DFT results

HSE06 hybrid DFT predicts that neutral antisite Sr on the Ru sublattice (Sr_Ru) in double perovskite Sr2GdRuO6 (40-atom cell) (remark: not the ground state) has a theoretical width of the largest electronic gap close to EF of 0.483 eV, a theoretical energy of the lowest unoccupied state relative to the highest occupied state of 0.483 eV, a total spin magnetic moment of the cell of 34 μ_B and a largest local magnetic moment (spin contribution) of 6.874 μ_B.
HSE06 hybrid DFT predicts that Sc substituting for Cd in ilmenite CdSnO3 [R-3] (1 in 8) has a theoretical width of the largest electronic gap close to EF of 2.746 eV and a theoretical energy of the lowest unoccupied state relative to the highest occupied state of 0.000 eV. Experiment gives undoped CdSnO3 (ilmenite, R-3) a band gap of 3.07 eV.